Simulation summary

| Compound | Symmetry | Method | Enthalpy of formation [eV atom⁻¹] |
|---|---|---|---|
| Sc2Ag3Ge3 | Amm2 | r2SCAN | -0.2 |
| Cu6Sn | R-3m, no. 166 | r2SCAN | 0.1 |
| YCuTeS | Pnma, no. 62 | r²SCAN+rVV10 | -1.3 |
| Ba3RuNb4O15 | P4/mbm, no. 127 | r2SCAN | -2.9 |